DFT results

Ba<sub>2</sub>La<sub>5</sub>Cu<sub>10</sub>Au<sub>2</sub> in R-3m, No. 166 by r2SCAN -> E<sub>form</sub> -0.29 eV per atom
Ca<sub>4</sub>TiN<sub>4</sub> in P-1, No. 2 by r²SCANh -> E<sub>form</sub> -1.35 eV per atom
PtRuO<sub>4</sub> in Cmmm, No. 65 by r2SCAN -> E<sub>form</sub> -0.92 eV per atom
ZnSnN<sub>2</sub> in P-4m2, No. 115 by r²SCAN+rVV10 -> E<sub>form</sub> -0.14 eV per atom
Ta9S in P4/nmm by r²SCAN+rVV10 -> E<sub>form</sub> -0.21 eV per atom
WO<sub>3</sub> in P-3, No. 147 by r2SCAN -> E<sub>form</sub> -2.31 eV per atom; vs expt.: WO3 (yellow, P21/c): formation enthalpy -840 kJ/mol (298 K)
WTe<sub>3</sub>O<sub>12</sub> in P2<sub>1</sub>, No. 4, no spin by r²SCAN+rVV10 -> E<sub>form</sub> -1.31 eV per atom
CsInB<sub>2</sub>N<sub>2</sub> in P-6m2, No. 187, no spin by r²SCAN+rVV10 -> E<sub>form</sub> -0.96 eV per atom
LiCa3FeO6 in R-3c by r2SCAN -> E<sub>form</sub> -2.57 eV per atom
TiGe in Cmcm, No. 63 by r2SCAN -> E<sub>form</sub> -0.63 eV per atom
BaSrCa<sub>3</sub>V<sub>3</sub>O<sub>13</sub> in P-3, No. 147 by r²SCAN+U -> E<sub>form</sub> -2.96 eV per atom
Cu<sub>2</sub>Ta<sub>2</sub>Re<sub>2</sub>O<sub>11</sub>Te<sub>2</sub> in I4/mmm, No. 139 by r2SCAN -> E<sub>form</sub> -1.73 eV per atom